Computed values

We ran r²SCAN+rVV10 on a (102)-oriented surface of MgSnSb2 (magnesium tin antimonide) in I-42d and found that its specific surface energy is 0.6 J m⁻². We ran r²SCAN+rVV10 on Li8Pr7Ge10 in Cmmm and found that its density ρ is 5.68 g cm⁻³, its formation energy ΔE_cp relative to the most competing phases is -1 meV atom⁻¹ and its density of states at the Fermi energy is 0.14 per eV per atom. When spinel Al2CdS4 in Fd-3m (temperature: 300, mass of: Cd, mass: 24.3) is calculated with Boltzmann equation in r²SCAN, with Cd's mass set to 24.3, the wave-like tunneling fraction of the lattice thermal conductivity at 300 K from the Boltzmann transport equation in r2SCAN with the mass of one element altered is 7.00 %, the 4-phonon to total scattering rate ratio τ_4ph⁻¹/τ_tot⁻¹ for heat-carrying modes with one element's mass rescaled (phonon BTE, r2SCAN, 300 K) is 4.0 %, the Λ_50 at 300 K (phonon BTE, r2SCAN, mass of one element changed) is 73.1 nm, the κ_ph,a (300 K, r2SCAN BTE, modified mass for one atomic species) is 9.15 W/(m·K), the phonon thermal conductivity along the b axis at T = 300 K from r²SCAN Boltzmann transport calculations with the mass of one atomic species modified is 9.15 W/(m·K) and the c-axis lattice thermal conductivity at 300 K from the Boltzmann transport equation in r2SCAN with the atomic mass of one element altered is 9.15 W/(m·K). When ScSbSe in P4/nmm is calculated with Meep, on r²SCAN+rVV10, the wire-grid polarizer extinction ratio at 193 nm is 16.6 dB and the wire grid polarizer transmission (193 nm) is 28 %. When HfNb3C4 (hafnium niobium carbide) in C2/m is calculated with DFT-PBEsol, the intrinsic resistivity at 300 K is 22 micro-ohm cm. We ran DFT-r2SCAN on La2CF in R-3m and found that its density ρ is 6.54 g cm⁻³, its formation energy ΔE_cp relative to the most competing phases is 4 meV atom⁻¹, its cohesive energy (E_coh) is 5.76 eV/atom and its density of states at the Fermi energy is 0.37 per eV per atom. When a (11-3)-oriented surface of Sc5As2 (scandium arsenide) in C2/c is calculated with DFT-r2SCAN, the specific surface energy is 1.2 J m⁻². We ran r²SCAN+rVV10 on K2Li2Te5 (potassium lithium telluride) in Cmcm and found that its density ρ is 4.28 g cm⁻³, its formation energy ΔE_cp relative to the most competing phases is 49 meV atom⁻¹ and its cohesive energy (E_coh) is 2.78 eV/atom. We ran r²SCAN+U on Ni2CrO2(BO3) in Pbam and found that its total magnetic moment per atom is 0.0 μB per atom. We ran Boltzmann equation in r²SCAN on spinel Rh2MgO4 in Fd-3m and found that its relative coherence contribution to the lattice thermal conductivity at 300 K (BTE, r2SCAN) is 1.00 %, its lattice thermal conductivity anisotropy ratio κ_max/κ_min at 300 K (BTE, r2SCAN) is 1.00, its minimum principal component of κ_ph(300 K) from the BTE at the r²SCAN level is 55.88 W/(m·K), its mean fractional phonon linewidth at T = 300 K from r²SCAN Boltzmann transport calculations is 0.50 % and its r²SCAN-calculated mean κ_ph at 300 K is 55.9 W/(m·K). When Cu2HgSnTe4 in I-42m is calculated with DFT-PBEsol, the density ρ is 6.74 g cm⁻³, the formation energy ΔE_cp relative to the most competing phases is 21 meV atom⁻¹ and the density of states at the Fermi energy is 0.07 per eV per atom. In the lab, it shows a density of 6.66 g/cm³ (tetragonal, directly measured, not X-ray). When a (01-12)-oriented surface of VFe3Al2 intermetallic in P-3m1 is calculated with DFT-r2SCAN, the WF is 4.7 eV.